Computed values

gaseous Cl2, name: chlorine | ωB97M-V//ωB97X-D3(BJ) (remark: not checked against measurements) | vertical first electron affinity 0.64 eV